one Mo atom on free-standing pristine monolayer InSe, where it lands by r2SCAN+rVV10 → atoms-in-molecules (AIM) charge on Mo 0.54 e, Hirshfeld spin moment of Mo 4.65 μ_B, total magnetic moment 6 μ_B, shortest Mo–Se interatomic distance 2.79 Å
HgY (#221) by PBEsol + Boltzmann transport with electron-phonon scattering (remark: the same calculation in r2SCAN missed its lab check on Hall coefficients for a constant mean free path; the functionals disagree on the Hall coefficient's sign) → normal Hall coefficient at 295 K (low field, negative for n-type conduction) -1.27 ×10⁻¹⁰ m³/C, lattice-scattering-limited Hall mobility at 295 K 2.9 cm2/V·s
Σ21 (111) twist grain boundary in rock-salt MgO by r2SCAN (remark: from thin grains and few k-points, so it can be tenths of an eV off; the two grains' band edges are offset, which narrows the gap) → highest occupied level relative to the bulk valence band maximum 0.03 eV, energy of the lowest empty state relative to the bulk conduction-band edge -0.07 eV
β-Si3N4 (P63/m), Sb on N's site, charge +1, spin 1/2, on the N site with 3 Si at a mean 1.74 Å, about Cs symmetry, nucleus: Si with 4 N at 1.70 to 1.84 Å, 4.99 Å from the atom with the most spin by r2SCAN on HSE06 geometries (remark: this charge is never the stable one) → spin density integrated over the atom's Voronoi cell 0.005 electrons
sphalerite-structure GaN:Lu (4.17 at.% of cations), stress-free, one quasi-random Ga46Lu2N48 cell by r2SCAN+rVV10 (remark: not checked against measurements) → energy relative to the wurtzite-type (B4) structure 18.8 meV per formula unit
an extra Rh atom in amorphous Ti42Si8N50, relaxed from the largest voids, mean over sites by r2SCAN (remark: not checked against measurements; a learned potential made the glass) → solution energy with respect to elemental bulk Rh 0.21 eV
amorphous InGaZnO_x (In/Ga/Zn molar ratio 3/1/1), Ga atom (bonded to 4 O at 1.80 to 1.89 Å), defect-free, quenched sample 4 by r2SCAN (remark: such values missed their lab check; a learned potential made the glass) → ⁷¹Ga C_Q -24.1 MHz, electric field gradient asymmetry parameter 0.86
CH3I adsorbed on the Al/Ni-terminated NiAl(110) surface by rev-vdW-DF2 → ZPE change on adsorption 0.01 eV, adsorbate net charge from Bader charge analysis 0.06 e, adsorption-induced work function change at a coverage of one adsorbate per 0.94 nm² -0.81 eV, upper end of the adsorbate's harmonic vibrational spectrum 3107 cm-1
monoclinic HfO2, hafnium-site yttrium, charge +1, spin 1, about C1 symmetry, nucleus: Hf with 7 O at 2.04 to 2.22 Å, 2.14 Å from the atom with the most spin by r2SCAN on HSE06 geometries (remark: a lower, rearranged state exists; the isotropic part lacks core polarization) → Hf-177 isotropic HFCC -8.99 MHz, ¹⁷⁷Hf anisotropic hyperfine parameter b (A∥ = a + 2b) -0.34 MHz
H2 adsorbed on bare TiN(100), coverage 0.86 per nm², intact by rev-vdW-DF2 (remark: the same calculation in r2SCAN+rVV10 missed its lab check) → electronic adsorption energy ΔE_ads, exothermic negative -0.12 eV
a-Ta2O5 (4.7 OH/nm²), reaction O-H* + Ru(EtCp)(dmpd) → O-Ru(EtCp)* + Hdmpd (Ru(EtCp)(dmpd) = (2,4-dimethylpentadienyl)(ethylcyclopentadienyl)ruthenium), 1.27 nm² cell, gas at 10 Pa by transition-state theory on optB88-vdW//r2SCAN+rVV10 (remark: r2SCAN+rVV10 missed its lab check on sticking probabilities; a lower path may exist; one patch of a glass that a learned potential made; the product can fall back, so it assumes a further step that takes 1 s; the saddle may be that of another motion; the slab has a lower form; with estimated vibrations) → log10(r_net / s⁻¹) per site at 150 °C, competing reactions neglected -4.4, log10(r_net / s⁻¹) per site at 250 °C, competing reactions neglected -2.4, log10(r_net / s⁻¹) per site at 350 °C, competing reactions neglected -1.2, log10(r_net / s⁻¹) per site at 450 °C, competing reactions neglected -0.3
amorphous InGaZnO_x (In/Ga/Zn molar ratio 2/2/1), Zn atom (bonded to 4 O at 1.89 to 1.98 Å), defect-free, quenched sample 1 by r2SCAN (remark: such values missed their lab check; a learned potential made the glass) → ⁶⁷Zn quadrupolar coupling constant C_Q 10.9 MHz, electric field gradient asymmetry parameter 0.74
interstitial C at the asymmetric 40.5° grain boundary (5 -14 3)/(-5 -13 6) (Σ23) in bcc Mo, site ranked 1 of 82 from the most stable by a learned potential, 0.66 solute atoms per nm² by r2SCAN + Landauer transport (remark: this method missed its lab check on pure metals' clean boundaries) → Δγ_GB (specific resistance change from the clean GB) 0.023 fΩ m², areal resistance 0.951 fΩ m², mean electron reflection probability for incidence from the (5 -14 3) grain 54.0 %, mean electron reflection probability for incidence from the (-5 -13 6) grain 53.3 %, Landauer conductance per unit cross-sectional area 0.5645 ×10¹⁵ S/m²
one N2 molecule on free-standing pristine monolayer 1H-MoS2, in its physisorption well by HSE06-D3(BJ) on r2SCAN+rVV10 geometries → calculated zone-center energy gap in a periodic sheet of 81 atoms 2.17 eV
SiC (#216), struck C lattice atom, bonded to 4 Si, 184-atom cell at 0 K, kicked about 3° off [-1-1-1], 3° from pointing at a bonded neighbour, on a line that passes 0.1 Å from the Si atom 1.9 Å ahead, one trajectory after a recoil of 46.9 eV by r2SCAN molecular dynamics → displacement of the primary knock-on atom from its lattice site at 2.46 fs 0.65 Å, displacement of the primary knock-on atom from its lattice site at 3.31 fs 0.83 Å, displacement of the primary knock-on atom from its lattice site at 4.78 fs 0.98 Å, displacement of the primary knock-on atom from its lattice site at 7.37 fs 0.81 Å, displacement of the primary knock-on atom from its lattice site at 11.27 fs 0.39 Å, displacement of the primary knock-on atom from its lattice site at 15.88 fs 0.54 Å
formation of surface-bound methylcyclopentadienyl and SiH from adsorbed cyclo[C(CH3)(SiH)CHCHCHCH] on the Si termination of PtSi(011) (lattice constants b < a < c) by optB88-vdW//rev-vdW-DF2 (remark: not checked against measurements) → ΔE of reaction with adsorbates at infinite separation 0.15 eV
a-HfO2/a-SiO2 MIM structure (TiN(001) electrodes, added O dose of 1.7 × 10¹⁴ atoms/cm²), N atom (bonded to 5 Ti at 2.08 to 2.14 Å; in the electrode's outer plane against the amorphous SiO2) in a stack by r2SCAN (remark: one small model of the interface) → ground-state QTAIM charge of N -1.70 e
Si(111):H (1 H per top Si), etch step (*Si)3Si• + CF4(g) → (*Si)3SiF + CF3(g) (the dangling bond taking F from CF4), 1.15 nm² cell by transition-state theory on rev-vdW-DF2//r2SCAN+rVV10 (remark: r2SCAN+rVV10 missed its lab check on barriers; semilocal DFT tends to lower or remove radicals' barriers) → decadic logarithm of the barrier-crossing frequency per vacant site in s⁻¹ from the gas at 1 Torr and 25 °C -12.1, decadic logarithm of the barrier-crossing frequency per vacant site in s⁻¹ from the gas at 1 Torr and 250 °C -5.4, decadic logarithm of the barrier-crossing frequency per vacant site in s⁻¹ from the gas at 1 Torr and 600 °C -1.6, log10 of the rate constant in s⁻¹ for passage from the adsorbed state through the TS at 25 °C -3.9
Ge (#227), Ga_Ge at the (111) CTB, charge 0, with its carrier, as in a heavily doped crystal, relative to its site in the bulk by HSE06 on r2SCAN geometries (VASP) (remark: not checked against measurements; the cell has little or no gap) → relative energy of the site with local hexagonal stacking at a distance of 1.2 Å from the middle of the fault -0.008 eV, E_seg (cubic stacking, 2.1 Å from the fault midplane) -0.002 eV, E_seg (cubic stacking, 4.5 Å from the fault midplane) -0.004 eV
gaseous Mn(EtCp), name: (ethylcyclopentadienyl)manganese by binary-encounter-Bethe (BEB) theory on Hartree-Fock orbitals with an ωB97M-V threshold (remark: not checked against measurements; Hartree-Fock's electronic state may differ from DFT's) → Maxwell-averaged electron ionisation rate coefficient ⟨σv⟩ at T_e = 2 eV 1.7e-15 m³/s, Maxwell-averaged electron ionisation rate coefficient ⟨σv⟩ at T_e = 3 eV 8.2e-15 m³/s, Maxwell-averaged electron ionisation rate coefficient ⟨σv⟩ at T_e = 5 eV 3.7e-14 m³/s, Maxwell-averaged electron ionisation rate coefficient ⟨σv⟩ at T_e = 10 eV 1.5e-13 m³/s
gas-phase dissociative electron attachment e⁻ + Co(CO)(NO)(CNMe) → Co(CO)(CNMe) + NO⁻, CNMe: methyl isocyanide by ωB97M-V//ωB97X-D3(BJ) (remark: not checked against measurements; the double hybrid and the other functionals disagree; spin-contaminated) → thermodynamic energy threshold E_thr at 0 K 1.43 eV
Al0.25Ga0.75N/Si3N4 heterostructure formed on the polar surfaces of Al0.25Ga0.75N, N atom (bonded to 1 H at 1.04 Å, 2 Si at 1.78 to 1.89 Å and 1 Ga at 2.19 Å; 3.2 Å from the defect's centre; 1.5 Å into the amorphous Si3N4 from the interface at the metal face (0001) of Al0.25Ga0.75N) at interstitial H (charge +1; 1.5 Å into the amorphous Si3N4 from the interface at the metal face (0001) of Al0.25Ga0.75N) in a stack by HSE06 ΔSCF (remark: atoms' shifts narrowly missed their lab check; one small model of the interface) → N 1s core-level shift relative to the same atom in the defect-free structure 0.36 eV
reaction Ta((CH3)3CN)(N(CH3)2)3(NH3)* → Ta((CH3)3CN)(N(CH3)2)3(NH2)* + H* on N-terminated ε-TaN(10-11) by harmonic transition-state theory on optB88-vdW//rev-vdW-DF2 (remark: the same calculation in rev-vdW-DF2 missed its lab check on barriers; further bonds break past the saddle) → decadic logarithm of the forward rate coefficient in s⁻¹ at 200 °C 10.6, decadic logarithm of the forward rate coefficient in s⁻¹ at 300 °C 11.1, decadic logarithm of the forward rate coefficient in s⁻¹ at 400 °C 11.4, log10 of the site-normalized backward rate constant in s⁻¹ at unit coverages, 300 °C -4.8
hydroxylated hexagonal La2O3(0001), with 10.0 OH per nm², reaction O-H* + O-Hf(C5H5)(NMe2)2* → (O)2Hf(C5H5)(NMe2)* + HNMe2 (later ligand exchange; following O-H* + HfCp(NMe2)3 → O-Hf(C5H5)(NMe2)2* + HNMe2; the grafted Hf is bonded to one O and one OH of the surface), 1.20 nm² cell by transition-state theory on rev-vdW-DF2//r2SCAN+rVV10 (remark: r2SCAN+rVV10 missed its lab check on barriers; the products lie above the transition state) → log k (base 10, s⁻¹), 100 °C 11.0, log k (base 10, s⁻¹), 200 °C 11.4, log k (base 10, s⁻¹), 300 °C 11.7, log k (base 10, s⁻¹), 400 °C 11.9